Calculated properties

formula & symmetry & system & functional & remark & result & measured \\
\hline
Ni9CoZr2 & P4/mmm, No. 123 & - & DFT (PBEsol) & - & electronic density of states near the Fermi level (within about 0.4 eV) 0.782 states/eV per atom; DOS spin polarization near EF -57.34 %; maximum local spin moment 2.019 μ_B & - \\
PbZr2Ba3O9 & P-3m1, No. 164 & - & r2SCAN meta-GGA & - & average electron effective mass 0.65 mₑ & - \\
Ti2Si2MoC5 & R3m, No. 160 & - & HSE06 hybrid DFT & - & electronic density of states near the Fermi level (within about 0.4 eV) 0.244 states/eV per atom & - \\
MgV2O6 & C2/m & As substituting for O (2-fold site), 1 in 36 & HSE06 hybrid DFT & doubtful: it includes the strain energy of another functional's geometry & substitutional energy 5.79 eV & - \\
MoCr4 & I4/m & - & r2SCAN+SOC & doubtful: the average over energy may be far from the value at the Fermi level itself, and can even change the other way & electronic density of states near the Fermi level (within about 0.4 eV) 0.696 states/eV per atom & - \\
Y2La2Ge2O(100) surface & I4/mmm, No. 139 & film thickness 6.8 Å & HSE06 hybrid DFT & - & electronic density of states near the Fermi level (within about 0.2 eV) 0.715 states/eV per atom & - \\
Ge4SnSiN8 & R3m, No. 160 & - & DFT-LDA & doubtful: it includes the strain energy of another functional's geometry & formation energy from the elements -0.36 eV/atom & - \\
Mg2FeCo3 & R-3m & Ga substituting for Co, 1 in 12 & MACE-MPA-0 (machine-learned potential) & - & substitutional energy -0.71 eV & - \\
Al2InP3(010) surface & Cc, No. 9 & film thickness 5.9 Å & HSE06 hybrid DFT & - & mean nearest-neighbor separation 2.363 Å; vertical distance between the film's topmost and bottommost nuclei 4.240 Å; minimum interatomic distance 2.306 Å & - \\
InGa4P2Sb3 & Cm & Pb substituting for Ga (next to 1 P and 3 Sb), 1 in 12 & DFT-LDA & doubtful: it includes the strain energy of another functional's geometry & substitutional energy 1.44 eV & - \\
Co2Fe6N(101) surface & I4/mmm, No. 139 & film thickness 4.1 Å & DFT (PBEsol) & - & surface energy per unit area 2.69 J m⁻² & - \\
RuCo5Al6 & C2/m & - & HSE06 hybrid DFT & - & electronic density of states near the Fermi level (within about 0.4 eV) 0.134 states/eV per atom & - \\
AlGaB2P4(010) surface & Cm, No. 8 & film thickness 7.0 Å & optB88-vdW & - & E_vac − E_CBM 4.83 eV & - \\
Ni3Co2As2(110) surface & Ibam, No. 72 & film thickness 10.0 Å & r2SCAN meta-GGA & - & mean nearest-neighbor separation 2.327 Å; vertical distance between the film's topmost and bottommost nuclei 8.932 Å; minimum interatomic distance 2.244 Å & - \\
AlInCu2Te4(100) surface & I-4, No. 82 & film thickness 6.1 Å & HISS+SOC & - & E_vac − E_CBM 3.84 eV & - \\
Zn5CdS2Se4 & P1, No. 1 & As_Se (site 2 of 4), substitution level 1/8 & DFT (PBEsol) & - & substitutional energy 1.90 eV & - \\
RbGeF2Cl(010) surface & P21/m, No. 11 & film thickness 18.0 Å & HISS & - & calculated VBM–CBM gap 5.06 eV & - \\
A15 V3Sn & Pm-3n & Pt substituting for Sn, 1 in 8 & r2SCAN meta-GGA & - & electronic density of states near the Fermi level (within about 0.4 eV) 1.168 states/eV per atom & - \\
Pb3O4 & Pbam & Ca substituting for Pb (site 2 of 2), 1 in 12 & HSE06 hybrid DFT & - & substitutional energy -3.49 eV & - \\
CuNiZr4 & I422, No. 97 & Nb_Zr, substitution level 1/16 & r2SCAN meta-GGA & - & length of lattice vector a 6.562 Å; lattice parameter c 5.137 Å; average bond length at the dopant site (15 nearest neighbors) 3.136 Å; change in cell volume per atom -1.111 % & - \\
Ag2Au3Pt2(001) surface & C2/m, No. 12 & film thickness 17.0 Å & MACE-MPA-0 (machine-learned potential) & - & surface energy per unit area 0.82 J m⁻² & - \\
V5Sb4 & I4/m, No. 87 & W_V (12-fold site), substitution level 1/15 & PET-MAD-S 1.6 (machine-learned potential) & - & substitutional energy 0.29 eV & - \\
CaAu4Al8Si & P4mm & neutral Au vacancy (site 1 of 4), 28-atom cell, from the pure elements & r2SCAN-L & doubtful: it includes the strain energy of another functional's geometry & formation energy E_f 2.42 eV & - \\
Ra2LuMoO6 & Fm-3m & neutral Lu-on-Ra antisite, 40-atom cell, from the pure elements & SOGGA & - & formation energy E_f 2.12 eV & - \\
Co3Ti4(0001) surface & P63/m, No. 176 & film thickness 6.3 Å & vdW-DF-cx & - & work function φ 3.69 eV & - \\
wurtzite magnesium selenide & P63mc, No. 186 & Bi_Mg, substitution level 1/24 & r2SCAN0 & doubtful & calculated largest energy gap near the Fermi level 2.347 eV & undoped MgSe (zincblende, F-43m): band gap 4.0 eV \\
PdCo2La6(11-20) surface & P-31m, No. 162 & film thickness 3.5 Å & HSE06 hybrid DFT & doubtful & electronic density of states near the Fermi level (within about 0.2 eV) 0.945 states/eV per atom & - \\
GaPd7As2 & I4/mmm, No. 139 & - & r2SCAN meta-GGA & - & length of lattice vector a 3.967 Å; lattice parameter c 20.17 Å; volumetric mass density 10.09 g/cc; mean nearest-neighbor separation 2.557 Å; minimum interatomic distance 2.488 Å & - \\
γ-iron disilicide & - & - & TM & - & electronic density of states near the Fermi level (within about 0.2 eV) 0.867 states/eV per atom; average vF 4.165 10⁵ m/s & - \\
Zn4NiRh3 & P4/mmm, No. 123 & Ag_Rh (8-fold site), substitution level 1/12 & DFT (PBEsol) & - & substitutional energy 0.09 eV & - \\
RuCu2Br6 & R-3, No. 148 & - & rev-vdW-DF2 & - & power reflection coefficient at 589 nm 21.10 %; RI at 589 nm 2.354; k at 589 nm 0.827; RI at 193 nm 2.193; k at 193 nm 1.124 & - \\
HgAg2SiS3Te & Cm, No. 8 & - & PET-MAD-S 1.6 (machine-learned potential) & - & minimum optical phonon frequency ω_min at the Γ point (imaginary modes negative) 19.35 cm⁻¹ & - \\